{"compound": "a single Cu adatom on Cu(111) with Ti in a quarter of its top layer", "method": "r2SCAN+rVV10", "remark": "the added element's arrangement is assumed", "shortest interatomic distance to Cu at the top of the lowest hopping barrier [Å]": 2.26, "adatom z coordinate at the saddle point of the easiest hop, with the clean surface's topmost atom at z = 0 [Å]": 1.70, "QTAIM (Bader) charge at the saddle point of the lowest-barrier hop [e]": -0.16, "absolute Hirshfeld spin moment of the adatom at the saddle point of the easiest hop [μB]": 0.11}
{"compound": "β-ZrF₄(100) surface", "system": "reaction Zr* + F* + HNMe2(g) → Zr(NMe2)* + HF(g) at a top Zr atom (originally bonded to 6 F), 1.54 nm² surface cell", "method": "ωB97M-V//r2SCAN+rVV10", "remark": "not checked against measurements", "reaction energy ΔE for taking up the ligand [eV]": 0.66}
{"compound": "Hf₀.₅Zr₀.₅O₂ (polar orthorhombic Pca2₁) doped with Y on 6.25% of the cation sublattice and charge-balanced by vacancies on 1.56% of O sites", "system": "(001) thin film under 0% epitaxial strain, equal biaxial, one Hf₁₅Zr₁₅Y₂O₆₃ SQS supercell, single-domain, Cartesian 1 along the longest lattice vector of the polar cell, 3 along +P with fluorite as the zero of polarization", "method": "DFT (LDA)", "remark": "not checked against measurements", "e33 [C/m2]": -1.51, "e31 [C/m2]": -0.89, "e32 [C/m2]": -1.45, "e15 [C/m2]": -0.10, "e24 [C/m2]": 0.72}
{"compound": "(0001) slab of AlN in the wurtzite structure between the SrO faces of shorted SrNbO₃(001) electrodes", "system": "monodomain film of 8 cation layers, SrNbO₃ in the cubic perovskite structure strained to match it, abrupt interfaces", "method": "r2SCAN+rVV10", "remark": "not checked against measurements; the electrode is strained by up to 5.7%; an electrode reconstructed", "out-of-plane polarization change ΔPz from the layered hexagonal phase to the film-center structure at zero field [μC cm⁻²]": 125.0, "out-of-plane strain at the film center relative to bulk with the same in-plane lattice parameters [%]": -0.9}
{"compound": "amorphous InGaZnO₄ with 6.9 OH per 100 Å² of surface", "system": "reaction O-H* + Hf(NMe2)4 → O-Hf(NMe2)3* + HNMe2 (Hf(NMe2)4 = tetrakis(dimethylamido)hafnium) at a full inhibitor layer of butanethiol (bound by BuSH + OH* → C4H9S* + H2O; 5.2 per nm²), surface cell area 1.16 nm², p = 10 Pa", "method": "transition-state theory on optB88-vdW//r2SCAN+rVV10", "remark": "not checked against measurements; from a constrained structure, not a true saddle; one patch of a glass that a learned potential made; the final products' energy is unknown; the slab has a lower form; with estimated vibrations", "log10 of the site-normalized net reaction rate in s⁻¹ at 150 °C, with competing channels neglected": -58.4, "log10 of the site-normalized net reaction rate in s⁻¹ at 250 °C, with competing channels neglected": -48.3, "log10 of the site-normalized net reaction rate in s⁻¹ at 350 °C, with competing channels neglected": -41.5}
{"compound": "amorphous In-Ga mixed oxide with a molar In-to-Ga ratio of 2:1", "system": "O atom (bonded to 2 In and 2 Ga; 2.80 Å from the defect) at an O vacancy holding one H (charge +1; as H on metal; the missing O was bonded to 1 In and 2 Ga; nearest metals Ga at 2.1 Å, Ga at 2.5 Å, In at 3.1 Å, Ga at 3.2 Å and Ga at 3.6 Å)", "method": "DFT-r2SCAN", "remark": "not checked against measurements; a learned potential made the glass; without the cell's charged background, about 0.2 eV higher per unit of positive charge; with the core hole its sign may differ", "initial-state contribution to the O 1s binding energy shift from the average over O atoms in the defect-free film [eV]": 0.04, "defect-induced initial-state shift in the O 1s binding energy of the same atom [eV]": 0.14}
{"compound": "Pt(C₂H₄NO₂)(H₂O)₂⁺ (aq)", "system": "square planar, singlet, ligand bound by 1 amine N and 1 carboxyl O; ligand, in any protonation state: glycinate", "method": "B3LYP-D4/C-PCM with no outer waters", "highest harmonic vibrational frequency [cm^-1]": 3772}
{"compound": "monoclinic ordered Sc₀.₁₂₅Al₀.₈₇₅N", "space_group": "Cm", "system": "Cl in an interstitial position (Clᵢ), chemically ordered alloy", "method": "DFT-HSE06", "remark": "a lower state may be missing; this method missed its lab check", "lowest value of q among the stable charge states [e]": -1}
{"compound": "fully strained (unrelaxed in-plane) epitaxial Pt layer on Rh(110)", "system": "2 ML coverage", "method": "r2SCAN+rVV10", "remark": "the slab's magnetism may be an artefact", "electronic work function (EWF) [eV]": 5.41, "shortest bond from the contact layer to a substrate Rh atom [Å]": 2.72, "Bader partial charge per atom in the first layer [e]": -0.09, "absolute value of the Hirshfeld-projected spin moment per atom, top layer [μB]": 0.01, "d-band center (εd) of the topmost layer relative to EF [eV]": -2.33}
{"compound": "fully strained Ge₀.₈₇₅Sn₀.₁₂₅(001)-(2×1) on the Ge lattice, H-covered, in-plane strain −1.9%", "system": "reaction H* + H* → H2(g) (recombinative desorption) at the two atoms of one dimer (Ge-H and Ge-H), 2.56 nm² surface cell", "method": "rev-vdW-DF2//r2SCAN+rVV10", "remark": "r2SCAN+rVV10 missed its lab check on barriers; one random arrangement of the alloy", "activation energy [eV]": 1.79, "energy barrier of the reverse surface reaction, from adsorbed products [eV]": 1.02}
{"compound": "Mo(110)–monoclinic HfO₂(010)–Mo(110) junction with O added at an areal density of 5.6 nm⁻²", "system": "O atom (bonded to 4 Hf at 2.12 to 2.40 Å; 2.2 Å from the defect's centre; 4.0 Å into the monoclinic HfO2(010) from the electrode's outer plane) at an O vacancy (1.9 Å into the monoclinic HfO2(010) from the electrode's outer plane) in a stack", "method": "r2SCAN ΔSCF", "remark": "atoms' shifts narrowly missed their lab check; one small model of the interface; the shift's zero is unsure by a few tenths of an eV", "O 1s XPS chemical shift relative to the average binding energy 3–5.5 Å from the metal electrode in defect-free monoclinic HfO₂(010) [eV]": 0.25}
{"compound": "loss of one Cl atom from adsorbed AlClI₃ to the Al/Co-terminated CoAl(110) surface, leaving AlI₃* and Cl*", "method": "harmonic transition-state theory on r2SCAN+rVV10//rev-vdW-DF2", "remark": "the same calculation in rev-vdW-DF2 missed its lab check on barriers; an adsorbate has partly split; a lower path, on which other bonds change too, may exist; the saddle is mainly another motion than the bond's breaking; the slab's lower magnetic state isn't used", "log10 of the reverse rate coefficient in s⁻¹ per surface site at 300 °C, for unit coverages of the reacting species": -3.1}
{"compound": "monoclinic HfO2", "space_group": "P21/c", "system": "Mg on Hf's site next to interstitial H, charge 0, spin 1/2, about C1 symmetry, nucleus: Hf with 7 O at 2.04 to 2.27 Å, 2.1 Å from the atom with the most spin", "method": "DFT-HSE06", "remark": "this charge is never the stable one; the isotropic part lacks core polarization", "A_iso(¹⁷⁷Hf) [MHz]": -18.0, "b(¹⁷⁷Hf) in A∥ = a + 2b [MHz]": -0.66}
{"compound": "SiH4 adsorbed on fluorinated anatase TiO2(001), with 4.7 terminal F per nm²", "system": "intact molecule, surface coverage 0.78 nm^-2", "method": "HSE06-D3//r2SCAN+rVV10", "remark": "not checked against measurements; the real surface's reconstruction is left out", "adsorbate binding energy Eb (more negative = stronger binding) [eV]": -0.32}
{"compound": "the gas-phase ligand exchange MoF6 + Al(C2H5)3 → Mo(C2H5)F5 + Al(C2H5)2F", "method": "PW6B95-D3(BJ)//ωB97X-D3(BJ)", "remark": "not checked against measurements", "298 K reaction enthalpy [kJ mol⁻¹]": -107.5}
{"compound": "the first transition state in the aqueous cleavage of the Si-O bond of SiH-O at a corner of the cage Si4O6, whose other corners bear H (a cluster model of hydrogen silsesquioxane) by water (helped by H3PO4)", "system": "3 further explicit waters, etchant at 1 mol/L, associative path; at this point: Si-O forms", "method": "B3LYP-D4/C-PCM", "length of the Si–O bond to the leaving group [Å]": 1.680, "modulus of the imaginary frequency ωi [cm^-1]": 72, "length of the partially formed Si-O bond [Å]": 2.274, "angle of the bond being formed to the leaving-group bond [degrees]": 85}